DFT results

Within r²SCAN+rVV10, Hf2ZrSnSe3S5 (space group P1) is found to have an energy of mixing from Hf2ZrSnSe8 and Hf2ZrSnS8 in the C2/m structure of -2.372 meV/atom.